Simulation summary

| crystal | system | method | C–Al distance (4th nearest Al atom) [Å] | spring constant along the line from carbon to the 4th closest aluminum atom [eV/Å²] |
|---|---|---|---|---|
| AlN | C at an interstitial site, charge state -2 | DFT (r2SCAN) | 2.01 | 6.6 |